| Formula | Case | Theory | Remark | Result |
|---|---|---|---|---|
| amorphous Al2O3 with 7.2 OH per nm² | reaction MoCl5 → MoCl4* + Cl* at a full inhibitor layer of benzoic acid (bound by PhCOOH + OH* → C7H5O2* + H2O; 4.5 per nm²), less one molecule per cell,, 1.11 nm² cell, gas at 10 Pa | transition-state theory on HSE06-D3(BJ)//r2SCAN+rVV10 | not checked against measurements; a product has no bond to the surface, and might desorb; a surface atom is drawn up, over an unknown barrier; from a constrained structure, not a true saddle; one patch of a glass that a learned potential made; the product can fall back, so it assumes a further step that takes 1 s; the slab has a lower form; with estimated vibrations | log10 of the site-normalised net rate (s⁻¹) at 250 °C, parallel reactions not considered -7.7; log10 of the site-normalised net rate (s⁻¹) at 400 °C, parallel reactions not considered -6.6; log10 of the site-normalised net rate (s⁻¹) at 550 °C, parallel reactions not considered -7.3 |
| a-Si₃N₄ surface bearing 4.3 NH₂ groups and 4.3 NH groups per nm² | reaction NH2* + OctPO3H2 → C8H18O3P* + NH3 (OctPO3H2 = octylphosphonic acid), 2.33 nm² cell, gas at 10 Pa | transition-state theory on HSE06-D3(BJ)//r2SCAN+rVV10 | r2SCAN+rVV10 missed its lab check on sticking probabilities; its edge-sharing tetrahedra may be unusually reactive; one patch of a glass that a learned potential made; other bonds change too; the slab has a lower form | log10 of the site-normalised net rate (s⁻¹) at 150 °C, parallel reactions not considered 1.8; log10 of the site-normalised net rate (s⁻¹) at 250 °C, parallel reactions not considered 3.6; log10 of the site-normalised net rate (s⁻¹) at 350 °C, parallel reactions not considered 3.6; log10 of the site-normalised net rate (s⁻¹) at 450 °C, parallel reactions not considered 2.3 |
| NH₂/H-terminated Si(100)-(2×1) (one of each per dimer, all NH₂ on the same side of the dimer row) | reaction Mo(CO)6 → Mo(CO)5* + CO, 1.18 nm² cell, gas at 10 Pa | transition-state theory on rev-vdW-DF2//r2SCAN+rVV10 | this method missed its lab check on sticking probabilities | log10 of the site-normalised net rate (s⁻¹) at 150 °C, parallel reactions not considered -11.6; log10 of the site-normalised net rate (s⁻¹) at 250 °C, parallel reactions not considered -9.4; log10 of the site-normalised net rate (s⁻¹) at 350 °C, parallel reactions not considered -7.9; log10 of the site-normalised net rate (s⁻¹) at 450 °C, parallel reactions not considered -6.8 |
| methylated amorphous SiO2 (a model of SiOCH), with 2.8 Si-CH3 and 1.4 OH per nm², carrying the product of O-H* + CoCp2 → O-Co(C5H5)* + CpH | reaction Co(C5H5)* + H2 → CoH(C5H5)* + H* (with that H on an atom that held the fragment), 1.45 nm² cell, gas at 10 Pa | transition-state theory on HSE06-D3(BJ)//r2SCAN+rVV10 | not checked against measurements; a spin crossing wasn't calculated; one patch of a glass that a learned potential made; the precursor's own reaction is doubtful; the product can fall back, so it assumes a further step that takes 1 s; the slab may have a lower form; with estimated vibrations | log10 of the site-normalised net rate (s⁻¹) at 150 °C, parallel reactions not considered -20.1; log10 of the site-normalised net rate (s⁻¹) at 250 °C, parallel reactions not considered -18.5; log10 of the site-normalised net rate (s⁻¹) at 350 °C, parallel reactions not considered -17.5; log10 of the site-normalised net rate (s⁻¹) at 450 °C, parallel reactions not considered -16.7 |
| amorphous HfO2 with 6.7 OH per nm², carrying the product of Ru(tmm)(CO)3 → Ru(tmm)(CO)2* + CO | reaction Ru(tmm)(CO)2* + H2 → RuH(CO)2(tmm·H)* (and then RuC6H8O2 leaves to the gas), 1.19 nm² cell, gas at 10 Pa | transition-state theory on rev-vdW-DF2//r2SCAN+rVV10 | not checked against measurements; an upper limit; one patch of a glass that a learned potential made | log10 of the site-normalised net rate (s⁻¹) at 150 °C, parallel reactions not considered -3.9; log10 of the site-normalised net rate (s⁻¹) at 250 °C, parallel reactions not considered -2.4; log10 of the site-normalised net rate (s⁻¹) at 350 °C, parallel reactions not considered -1.4; log10 of the site-normalised net rate (s⁻¹) at 450 °C, parallel reactions not considered -0.6 |
| O-precovered W(110) (θ = 0.5 ML, threefold hollows, 2×1 structure) | reaction Ru(tmm)(CO)3 → Ru(tmm)(CO)2* + CO* (Ru(tmm)(CO)3 = tricarbonyl(trimethylenemethane)ruthenium) at a full inhibitor layer of aniline (bound by aniline → C6H6N* + ½ H2; 3.5 per nm²), 1.70 nm² cell, gas at 10 Pa | transition-state theory on r2SCAN+rVV10 | not checked against measurements; from a constrained structure, not a true saddle; the final products' energy is unknown; with estimated vibrations | log10 of the site-normalised net rate (s⁻¹) at 150 °C, parallel reactions not considered -46.4; log10 of the site-normalised net rate (s⁻¹) at 250 °C, parallel reactions not considered -38.1; log10 of the site-normalised net rate (s⁻¹) at 350 °C, parallel reactions not considered -32.4 |
| bare Cu(111) | reaction [C4H9S]* + Ru(acac)2(CO)2 → acac* + [C4H9S]Ru(acac)(CO)2 (Ru(acac)2(CO)2 = bis(acetylacetonato)dicarbonylruthenium) at a full inhibitor layer of butanethiol (bound by BuSH → C4H9S* + ½ H2; 6.1 per nm²), 1.48 nm² cell, gas at 10 Pa | transition-state theory on optB88-vdW//r2SCAN+rVV10 | not checked against measurements; a structure isn't fully relaxed; a surface atom is drawn up, over an unknown barrier; an inhibitor lifts off the surface, over an unknown barrier; from a constrained structure, not a true saddle; the final products' energy is unknown; with estimated vibrations | log10 of the site-normalised net rate (s⁻¹) at 150 °C, parallel reactions not considered -40.5; log10 of the site-normalised net rate (s⁻¹) at 250 °C, parallel reactions not considered -33.2; log10 of the site-normalised net rate (s⁻¹) at 350 °C, parallel reactions not considered -28.1 |
| bare platinum(111) | reaction Hf(NMe2)4 → C8H23HfN4* + H* (by C-H scission; Hf(NMe2)4 = tetrakis(dimethylamido)hafnium) at a full inhibitor layer of pyridine (bound by pyridine → C5H4N* + ½ H2; 4.2 per nm²), less one molecule per cell,, 1.67 nm² cell, gas at 10 Pa | transition-state theory on rev-vdW-DF2//r2SCAN+rVV10 | not checked against measurements; assumes that the H is carried off; with estimated vibrations | log10 of the site-normalised net rate (s⁻¹) at 150 °C, parallel reactions not considered -9.1; log10 of the site-normalised net rate (s⁻¹) at 250 °C, parallel reactions not considered -8.6; log10 of the site-normalised net rate (s⁻¹) at 350 °C, parallel reactions not considered -8.1 |
| bare Mo(110) | reaction Mo(CO)6 → Mo(CO)5* + CO* at a full inhibitor layer of diethyl sulfide (bound by Et2S → C2H5S* + C2H5*; 2.6 per nm²), 1.54 nm² cell, gas at 10 Pa | transition-state theory on r2SCAN+rVV10 | not checked against measurements; from a constrained structure, not a true saddle; other bonds change too; the inhibitors move aside, over an unknown barrier; the top may be a constrained point on the way into the layer; with estimated vibrations | log10 of the site-normalised net rate (s⁻¹) at 150 °C, parallel reactions not considered -11.0; log10 of the site-normalised net rate (s⁻¹) at 250 °C, parallel reactions not considered -9.5; log10 of the site-normalised net rate (s⁻¹) at 350 °C, parallel reactions not considered -8.4 |
| TiN(111) terminated by a full O overlayer where the next N plane would sit, with one H per three O | reaction O-H* + HfCl4 → O-HfCl3* + HCl at a full inhibitor layer of 3-hexyne (bound by hexyne + H* → C6H11*; 3.1 per nm²), less one molecule per cell,, 1.62 nm² cell, gas at 10 Pa | transition-state theory on r2SCAN+rVV10 | not checked against measurements; the top may be a constrained point on the way into the layer; with estimated vibrations | log10 of the site-normalised net rate (s⁻¹) at 150 °C, parallel reactions not considered 0.3; log10 of the site-normalised net rate (s⁻¹) at 250 °C, parallel reactions not considered -0.1; log10 of the site-normalised net rate (s⁻¹) at 350 °C, parallel reactions not considered -0.3 |
| AlN(0001), with NH2 on three in four of the top Al atoms and NH3 on the rest, carrying the product of Mo(MeCp)(CO)2(NO) → Mo(MeCp)(CO)(NO)* + CO | reaction Mo(MeCp)(CO)(NO)* + H2 → MoH(CO)(NO)* + MeCpH, 1.00 nm² cell, gas at 10 Pa | transition-state theory on optB88-vdW//r2SCAN+rVV10 | not checked against measurements; other bonds change too; the adsorbed and transition states count from slightly different forms of the surface; the polar slab has an unscreened field; the reference surface relaxed to a lower form | log10 of the site-normalised net rate (s⁻¹) at 150 °C, parallel reactions not considered -14.0; log10 of the site-normalised net rate (s⁻¹) at 250 °C, parallel reactions not considered -10.3; log10 of the site-normalised net rate (s⁻¹) at 350 °C, parallel reactions not considered -8.0; log10 of the site-normalised net rate (s⁻¹) at 450 °C, parallel reactions not considered -6.4 |
| bare ruthenium(0001) | reaction C4H11OSi* → CH2* + C3H9OSi* at a full inhibitor layer of methoxytrimethylsilane (bound by SiMe3(OMe) → SiC4H11O* + ½ H2; 2.5 per nm²), 1.57 nm² cell | transition-state theory on r2SCAN+rVV10 | this method missed its lab check on layers' densities and losses; an unconfirmed saddle; faster ways of decomposing weren't searched; some of the layer's molecules broke further as it was packed; the product can fall back, so it assumes a further step that takes 1 s; the products may lie far above their lowest places; with estimated vibrations | log10 of the site-normalised net rate (s⁻¹) at 150 °C, parallel reactions not considered 7.6; log10 of the site-normalised net rate (s⁻¹) at 250 °C, parallel reactions not considered 6.1; log10 of the site-normalised net rate (s⁻¹) at 350 °C, parallel reactions not considered 5.1; log10 of the site-normalised net rate (s⁻¹) at 450 °C, parallel reactions not considered 4.4 |
| bare NiSi(010), in the setting Pnma, whose b is the shortest axis | reaction MoCl5 → MoCl4* + Cl* at a full inhibitor layer of butanethiol (bound by BuSH → C4H9S* + H*; 4.4 per nm²), 1.13 nm² cell, gas at 10 Pa | transition-state theory on rev-vdW-DF2//r2SCAN+rVV10 | not checked against measurements; each molecule is taken to wait as the bound ion; other bonds change too; the adsorbed precursor is ionized, so this holds only at about one per cell; the product can fall back, so it assumes a further step that takes 1 s; the slab has a lower form; with estimated vibrations | log10 of the site-normalised net rate (s⁻¹) at 250 °C, parallel reactions not considered -10.7; log10 of the site-normalised net rate (s⁻¹) at 400 °C, parallel reactions not considered -11.4; log10 of the site-normalised net rate (s⁻¹) at 550 °C, parallel reactions not considered -11.8 |
| a-MoO₃ surface (4.1 OH nm⁻²) representing the native oxide of molybdenum | reaction O-[C4H12NSi]* + Ru(EtCp)2 → O-Ru(EtCp)* + [C4H12NSi]EtCp (Ru(EtCp)2 = bis(ethylcyclopentadienyl)ruthenium) at a full inhibitor layer of bis(dimethylamino)dimethylsilane (bound by SiMe2(NMe2)2 + H* → SiC4H12N* + C2H7N; 2.0 per nm²), 1.46 nm² cell, gas at 10 Pa | transition-state theory on r2SCAN+rVV10 | not checked against measurements; a structure isn't fully relaxed; from a constrained structure, not a true saddle; one patch of a glass that a learned potential made; with estimated vibrations | log10 of the site-normalised net rate (s⁻¹) at 150 °C, parallel reactions not considered -27.6; log10 of the site-normalised net rate (s⁻¹) at 250 °C, parallel reactions not considered -22.5; log10 of the site-normalised net rate (s⁻¹) at 350 °C, parallel reactions not considered -19.0 |
| bare C54-TiSi2(001) | reaction MoO2Cl2 → MoO2Cl* + Cl* at a full inhibitor layer of bis(dimethylamino)dimethylsilane (bound by SiMe2(NMe2)2 → SiC4H12N* + C2H6N*; 1.3 per nm²), 1.57 nm² cell, gas at 10 Pa | transition-state theory on rev-vdW-DF2//r2SCAN+rVV10 | not checked against measurements; an upper limit; the slab has a lower form; with estimated vibrations | log10 of the site-normalised net rate (s⁻¹) at 250 °C, parallel reactions not considered 4.2; log10 of the site-normalised net rate (s⁻¹) at 400 °C, parallel reactions not considered 4.2; log10 of the site-normalised net rate (s⁻¹) at 550 °C, parallel reactions not considered 4.1 |
| disordered RuO₂ layer on Ru(0001), with 3.8 OH per nm² (a model of ruthenium's native oxide) | reaction O-H* + Ru(EtCp)2 → O-Ru(EtCp)* + EtCpH (Ru(EtCp)2 = bis(ethylcyclopentadienyl)ruthenium) at a full inhibitor layer of butanethiol (bound by BuSH + OH* → C4H9S* + H2O; 3.8 per nm²), less one molecule per cell,, 1.57 nm² cell, gas at 10 Pa | transition-state theory on optB88-vdW//r2SCAN+rVV10 | not checked against measurements; a spectator ligand has slipped on or left its metal; an unconfirmed saddle; its electronic state is in doubt; one patch of a glass that a learned potential made; the reference layer relaxed to a lower form; with estimated vibrations | log10 of the site-normalised net rate (s⁻¹) at 150 °C, parallel reactions not considered -30.2; log10 of the site-normalised net rate (s⁻¹) at 250 °C, parallel reactions not considered -24.7; log10 of the site-normalised net rate (s⁻¹) at 350 °C, parallel reactions not considered -21.0 |
| amorphous Ta2O5 with 4.7 OH per nm² | reaction C2H5O* + H2 → EtOH + H* at a full inhibitor layer of ethanol (bound by EtOH + OH* → C2H5O* + H2O; 4.7 per nm²), 1.27 nm² cell, gas at 10 Pa | transition-state theory on ωB97M-V//r2SCAN+rVV10 | r2SCAN+rVV10 missed its lab check on layers' densities and losses; a higher saddle may lie on the way; an unconfirmed saddle; one patch of a glass that a learned potential made; the loss may only thin the layer; the slab has a lower form; with estimated vibrations | log10 of the site-normalised net rate (s⁻¹) at 150 °C, parallel reactions not considered -16.7; log10 of the site-normalised net rate (s⁻¹) at 250 °C, parallel reactions not considered -12.1; log10 of the site-normalised net rate (s⁻¹) at 350 °C, parallel reactions not considered -9.2; log10 of the site-normalised net rate (s⁻¹) at 450 °C, parallel reactions not considered -7.3 |
| (0001)-oriented wurtzite ZnO with a hydroxyl-terminated surface carrying 5.6 bridged OH groups/nm² | reaction O-[C3H9Si]* + Hf(NMe2)4 → O-Hf(NMe2)3* + [C3H9Si]NMe2 (Hf(NMe2)4 = tetrakis(dimethylamido)hafnium) at a full inhibitor layer of (dimethylamino)trimethylsilane (bound by SiMe3(NMe2) + H* → SiC3H9* + C2H7N; 2.8 per nm²), less one molecule per cell,, 1.44 nm² cell, gas at 10 Pa | transition-state theory on r2SCAN+rVV10 | not checked against measurements; an unconfirmed saddle; the polar slab has an unscreened field; with estimated vibrations | log10 of the site-normalised net rate (s⁻¹) at 150 °C, parallel reactions not considered -4.9; log10 of the site-normalised net rate (s⁻¹) at 250 °C, parallel reactions not considered -3.6; log10 of the site-normalised net rate (s⁻¹) at 350 °C, parallel reactions not considered -4.2 |
| bare Co(0001) | reaction Ru(tmm)(CO)3 → Ru(tmm)(CO)2* + CO* (Ru(tmm)(CO)3 = tricarbonyl(trimethylenemethane)ruthenium) at a full inhibitor layer of butylphosphonic acid (bound by BuPO3H2 → PC4H10O3* + ½ H2; 5.4 per nm²), less one molecule per cell,, 1.47 nm² cell, gas at 10 Pa | transition-state theory on optB88-vdW//r2SCAN+rVV10 | not checked against measurements; from a constrained structure, not a true saddle; the final products' energy is unknown; the inhibitors move aside, over an unknown barrier; the top may be a constrained point on the way into the layer; with estimated vibrations | log10 of the site-normalised net rate (s⁻¹) at 150 °C, parallel reactions not considered -50.2; log10 of the site-normalised net rate (s⁻¹) at 250 °C, parallel reactions not considered -40.8; log10 of the site-normalised net rate (s⁻¹) at 350 °C, parallel reactions not considered -34.4 |
| Cu2O(100) with 5.6 bridging OH per nm² (a model of copper's native oxide), carrying the product of Mo(cht)(CO)3 → Mo(cht)(CO)2* + CO | reaction Mo(cht)(CO)2* + H2 → MoH(CO)2(cht·H)*, 1.43 nm² cell, gas at 10 Pa | transition-state theory on HSE06-D3(BJ)//r2SCAN+rVV10 | not checked against measurements; the product can fall back, so it assumes a further step that takes 1 s; the reference surface relaxed to a lower form; with estimated vibrations | log10 of the site-normalised net rate (s⁻¹) at 150 °C, parallel reactions not considered -16.1; log10 of the site-normalised net rate (s⁻¹) at 250 °C, parallel reactions not considered -15.0; log10 of the site-normalised net rate (s⁻¹) at 350 °C, parallel reactions not considered -14.2; log10 of the site-normalised net rate (s⁻¹) at 450 °C, parallel reactions not considered -13.6 |
| OH-terminated hexagonal La₂O₃(0001) at a coverage of 10.0 OH nm⁻² | reaction Ru(tmm)(CO)3 → Ru(tmm)(CO)2* + CO (Ru(tmm)(CO)3 = tricarbonyl(trimethylenemethane)ruthenium) at a full inhibitor layer of butanethiol (bound by BuSH + OH* → C4H9S* + H2O; 5.8 per nm²), 1.20 nm² cell, gas at 10 Pa | transition-state theory on r2SCAN+rVV10 | not checked against measurements; from a constrained structure, not a true saddle; the final products' energy is unknown; the slab has a lower form; the surface has many forms, and lower ones may exist; with estimated vibrations | log10 of the site-normalised net rate (s⁻¹) at 150 °C, parallel reactions not considered -94.0; log10 of the site-normalised net rate (s⁻¹) at 250 °C, parallel reactions not considered -76.3; log10 of the site-normalised net rate (s⁻¹) at 350 °C, parallel reactions not considered -64.2 |
| H/Si₀.₅Ge₀.₅(100)-(2×1) (two H per dimer, one on each atom) | reaction GeCl4 → GeCl3* + Cl*, 1.22 nm² cell, gas at 10 Pa | transition-state theory on ωB97M-V//r2SCAN+rVV10 | r2SCAN+rVV10 missed its lab check on sticking probabilities; one random arrangement of the alloy; other bonds change too; with estimated vibrations | log10 of the site-normalised net rate (s⁻¹) at 150 °C, parallel reactions not considered -17.7; log10 of the site-normalised net rate (s⁻¹) at 250 °C, parallel reactions not considered -14.3; log10 of the site-normalised net rate (s⁻¹) at 350 °C, parallel reactions not considered -11.9; log10 of the site-normalised net rate (s⁻¹) at 450 °C, parallel reactions not considered -10.1 |